{"compound": "lone Au adatom at a step of Mo(110) whose edge runs along a close-packed row", "method": "transition-state theory on PBEsol with r²SCAN+rVV10's prefactor", "remark": "the same calculation in r2SCAN+rVV10 missed its lab check on barriers", "single-path rate of adatom descent at the step via the hopping mechanism at 25 °C [s⁻¹]": 1.7e+06, "single-path rate of adatom descent at the step via the hopping mechanism at 100 °C [s⁻¹]": 2.4e+07, "single-path rate of adatom descent at the step via the hopping mechanism at 250 °C [s⁻¹]": 4.9e+08, "single-path rate of adatom descent at the step via the hopping mechanism at 400 °C [s⁻¹]": 2.6e+09}
{"compound": "gaseous BH2OH", "method": "PBE0-D3(BJ)", "boron-hydrogen bond length [Å]": 1.20, "boron-oxygen bond length [Å]": 1.35, "oxygen-hydrogen bond length [Å]": 0.96}
{"compound": "clean (111) facet of Pt", "system": "reaction HfCp2Me2 → C12H15Hf* + H* (by C-H scission; HfCp2Me2 = bis(cyclopentadienyl)dimethylhafnium), 1.07 nm² cell, gas at 10 Pa", "method": "transition-state theory on r²SCAN+rVV10", "remark": "this method missed its lab check on sticking probabilities; a lower, reacted state exists; its electronic state is in doubt; with estimated vibrations", "Arrhenius parameter E_a for the rate constant from the adsorbed state at 250 °C [eV]": 0.08, "log10 of the frequency factor for reaction of the adsorbed molecule in s⁻¹ at 250 °C": 12.8, "log10 of the rate constant from the adsorbed state in s⁻¹ at 250 °C": 12.0, "log10(k_rev/s⁻¹) at 250 °C": 4.5, "log10 of the reactive sticking coefficient at 250 °C": 0.0}
{"compound": "amorphous In-Ga-Zn oxide (In:Ga:Zn = 1:3:2)", "system": "O atom (bonded to 2 Ga and 1 Zn; 2.95 Å from the defect) at an O vacancy holding one H (charge -1; as H on metal; the missing O was bonded to 1 In, 1 Ga and 1 Zn; nearest metals Zn at 1.8 Å, In at 2.3 Å, Ga at 2.8 Å, Zn at 3.2 Å and Ga at 3.5 Å)", "method": "DFT (r2SCAN)", "remark": "not checked against measurements; a learned potential made the glass; metals trap two of the electrons, and in HSE06 such forms are almost never as stable as charge +1; includes a lasting rearrangement of the glass; without the cell's charged background, about 0.2 eV higher per unit of positive charge; with the core hole its sign may differ", "O 1s binding energy shift in the initial-state approximation, relative to the O mean in the pristine film [eV]": 0.32, "O 1s binding energy shift without final-state effects, relative to the same atom in the absence of the defect [eV]": -0.25}
{"compound": "amorphous oxide with a metal composition of In:Ga:Zn = 2:1:3", "system": "In atom (bonded to 5 O; to 6 O without the defect; 2.55 Å from the defect) at an O vacancy holding one H (charge +1; as H on metal; the missing O was bonded to 1 In, 1 Ga and 2 Zn; nearest metals Ga at 1.8 Å, Zn at 2.0 Å, Zn at 2.4 Å, In at 2.6 Å and Zn at 3.5 Å)", "method": "HSE06 on r²SCAN geometries", "remark": "such values missed their lab check, which had only other elements; a learned potential made the glass", "¹¹⁵In NMR quadrupolar coupling parameter C_Q [MHz]": 259}
{"compound": "amorphous Si2N2O with 1.7 NH2, 3.4 OH and 3.4 NH per nm²", "system": "reaction N-H* + Si2H6 → N-SiH3* + SiH4, 1.18 nm² cell", "method": "r²SCAN+rVV10", "remark": "one patch of a glass that a learned potential made; the slab has a lower form", "d_TS(H–Si) of the bond formed in the reaction [Å]": 2.57, "d_TS(Si–N) of the bond formed in the reaction [Å]": 1.86, "N–H separation at the saddle point for the bond that breaks [Å]": 1.04, "Si-Si distance at the transition state, for a bond that the reaction breaks [Å]": 3.01, "lower bound on the imaginary frequency along the reaction coordinate at the transition state [1/cm]": 154}
{"compound": "Ta4N5", "space_group": "I4/m, #87", "system": "solute Cu atoms, rich limits set by the pure elements or spontaneous vacancies, ignoring other compounds", "method": "DFT (r2SCAN)", "remark": "not checked against measurements; this route is in doubt", "equilibrium E_a for interstitial diffusion from the ground-state site, Ta-rich [eV]": 5.09, "equilibrium E_a for interstitial diffusion from the ground-state site, N-rich [eV]": 5.35}
{"compound": "amorphous oxide with a metal composition of In:Ga:Zn = 1:1:4", "system": "O atom (bonded to 4 Zn; 3.21 Å from the defect) at an O vacancy holding one H (charge +1; as H on metal; the missing O was bonded to 1 In, 1 Ga and 2 Zn; nearest metals Ga at 1.9 Å, Zn at 2.0 Å, In at 2.5 Å, Zn at 2.6 Å and Zn at 3.3 Å)", "method": "HSE06 on r²SCAN geometries", "remark": "such values missed their lab check; a learned potential made the glass", "¹⁷O NMR quadrupolar coupling parameter C_Q [MHz]": -2.46}
{"compound": "gas-phase abstraction Ni(EtCp)2 + OH → Ni(cyclo[C(CHCH3)CHCHCHCH])(EtCp) + H2O", "method": "PW6B95-D3(BJ)//ωB97X-D3(BJ)", "remark": "the same calculation in ωB97M-V missed its lab check on activation energies", "doublet TS enthalpy relative to isolated reactants (T = 298 K) [kJ mol⁻¹]": -27.1}
{"compound": "Ni(CH2CHCH2)2 on Ni-terminated δ-Ni2Si(100), indexed with b < a < c", "method": "rev-vdW-DF2", "C–H bond distance in the adsorbate [Å]": 1.15}
{"compound": "a shorted capacitor of wurtzite Zn0.67Mg0.33O (0001) between N-ended TaN(111) electrodes", "system": "8 cation planes thick, ordered alloy with zigzag chains of the rarer cation, rock-salt TaN strained to fit the film, abrupt single-domain model", "method": "PBEsol with a finer k-mesh on r²SCAN+rVV10 geometries", "remark": "the same calculation in HSE06 missed its lab check; an electrode reconstructed; sensitive to the k-mesh; carriers spilled into the film in r2SCAN+rVV10, so barriers and fields reflect a pinned band edge, not the interface", "electron injection barrier at the electrode from which the polarization points away [eV]": -0.54, "electron Schottky barrier height with polarization pointing toward the interface [eV]": -0.10, "Φ_p (P pointing away from the interface) [eV]": 2.16, "hole barrier height for polarization directed toward the interface [eV]": 1.73}
{"compound": "amorphous oxide with a metal composition of In:Ga:Zn = 1:2:1", "system": "Ga atom (bonded to 5 O; 3.98 Å from the defect) at an O vacancy holding two H (charge +2; as one H on metal and a hydroxyl; the missing O was bonded to 2 In, 1 Ga and 1 Zn; nearest metals Zn at 2.0 Å, Ga at 2.1 Å, In at 2.5 Å, In at 2.9 Å and Ga at 3.2 Å)", "method": "DFT (r2SCAN)", "remark": "such values missed their lab check; a learned potential made the glass", "⁷¹Ga quadrupole coupling C_Q (eQV_zz/h) [MHz]": 14.7, "EFG asymmetry parameter η": 0.70}
{"compound": "gas-phase reaction InCl2(NiPr2) → InCl2(NHiPr) + propene", "method": "transition-state theory on ωB97M(2)//PBE0-D3(BJ)", "remark": "not checked against measurements", "common logarithm of the unimolecular rate coefficient in the high-pressure limit (s⁻¹), 200 °C": -17.0, "common logarithm of the unimolecular rate coefficient in the high-pressure limit (s⁻¹), 300 °C": -11.7, "common logarithm of the unimolecular rate coefficient in the high-pressure limit (s⁻¹), 400 °C": -8.0}
{"compound": "Rh", "space_group": "Fm-3m", "system": "jump of one solute Pd atom into a neighboring Rh vacancy, 2.69 Å jump with fractional vector 0, 0.5, 0.5", "method": "r²SCAN + a wind-force scattering model", "remark": "this method missed its lab check; the calculated sign isn't robust; its sign is often wrong in transition metals", "electromigration wind-force coefficient K, Z*_wind × ρ, with j parallel to the jump vector (negative = force in the direction of electron flow) [μΩ-cm]": -17}
{"compound": "baddeleyite (zirconia)", "system": "Si replacing Zr paired with the O self-interstitial, charge 0, atom: O with 1 O at 1.46 Å, 1 Si at 1.75 Å and 1 Zr at 2.44 Å, part of the defect", "method": "PBEsol ΔSCF on r²SCAN geometries", "remark": "such values missed their lab check", "O 1s XPS chemical shift vs. the mean of all oxygen sites in the defect-free crystal [eV]": 2.06}
{"compound": "product adduct in the gas-phase ligand-exchange reaction of Si(OCH3)4 with AlH3 to give SiH(OCH3)3 and AlH2(CH3O)", "system": "singlet", "method": "PW6B95-D3(BJ)//ωB97X-D3(BJ)", "remark": "not checked against measurements", "enthalpy change from the free reactants at 298 K [kJ mol⁻¹]": -130.1}